Computed values

| Formula | Space group | System | Theory | M_tot per cell [μB] | Maximum site-projected spin moment [μB] |
|---|---|---|---|---|---|
| HfGe2SiO8 | P2, monoclinic | point defect Va_Ge (q = 0) (site 1 of 2), 24 atoms per supercell | RPBE | 4 | 0.625 |